1. clean (110) facet of Mo, full inhibitor layer of 1,3-dimethylimidazol-2-ylidene (bound by IMe → C5H7N2* + ½ H2), 1.54 nm² cell, 2.6 molecules per nm²: r²SCAN+rVV10 ⟨d(C–Mo)⟩ for bonds to the surface 2.40 angstrom, ⟨d(N–Mo)⟩ for bonds to the surface 2.15 angstrom, mean q_B of the largest adsorbed fragment of each molecule -1.41 e, change in cell dipole moment relative to the uninhibited surface, positive with the positive end outward 2.01 e Å